rhombohedral Ga2Al5As5Sb2 in R3m, no. 160 | vdW-DF-cx | hole effective mass (harmonic mean over directions): 0.176 m0
cubic KBaBi intermetallic in F-43m, no. 216 | r2SCAN+D4 (remark: doubtful) | hole effective mass (harmonic mean over directions): 1.109 m0
monoclinic scandium tin oxide Sc2Sn2O7 in C2/m, no. 12 | DFT (PBEsol) (remark: doubtful) | hole effective mass (harmonic mean over directions): 2.351 m0
BaSrTiSe4 in P21/m | r2SCAN+SOC (remark: doubtful) | hole effective mass (harmonic mean over directions): 0.929 m0
rhombohedral MgCd3Se3S in R3m, no. 160 | DFT (r2SCAN) | hole effective mass (harmonic mean over directions): 0.440 m0 | highest Γ-point phonon frequency of the simulation cell: 316.4 cm⁻¹ | mixing energy relative to MgCd3S4 and MgCd3Se4 in the P-43m structure: 4.224 meV per atom
rhombohedral sodium bismuth selenide NaBiSe2 in R3m, no. 160 | DFT (PBEsol) | hole effective mass (harmonic mean over directions): 0.725 m0 | Voigt–Reuss–Hill shear modulus: 17.02 GPa | E_VRH: 44.37 GPa | C11: 70.94 GPa | C12: 25.01 GPa
tetragonal Ca4AsPO in I4mm, no. 107 | HLE16 | hole effective mass (harmonic mean over directions): 0.505 m0
YRhTe in F-43m | DFT (r2SCAN) | hole effective mass (harmonic mean over directions): 0.155 m0 | Voigt–Reuss–Hill shear modulus: 48.78 GPa | E_VRH: 126.9 GPa | C11: 177.5 GPa | C12: 70.12 GPa
rhombohedral Ag3TaS3Se in R3m, no. 160 | DFT (r2SCAN) | hole effective mass (harmonic mean over directions): 0.757 m0
In2SnTeO8 in Cmmm | DFT (PBEsol) | hole effective mass (harmonic mean over directions): 1.509 m0 | Voigt–Reuss–Hill shear modulus: 71.70 GPa | E_VRH: 188.3 GPa | Poisson's ratio from the Hill-averaged bulk and shear moduli: 0.313 | longitudinal acoustic velocity (polycrystalline average): 6.269 km s⁻¹
LiAgZnBr4 in I-4 | LAK (remark: doubtful) | hole effective mass (harmonic mean over directions): 1.305 m0
orthorhombic Cd2Mg2STe3 in Amm2, no. 38 | DFT (PBEsol) | hole effective mass (harmonic mean over directions): 0.289 m0 | Voigt–Reuss–Hill shear modulus: 13.55 GPa | E_VRH: 36.67 GPa | highest Γ-point phonon frequency of the simulation cell: 284.6 cm⁻¹ | Poisson's ratio from the Hill-averaged bulk and shear moduli: 0.353 | longitudinal acoustic velocity (polycrystalline average): 3.595 km s⁻¹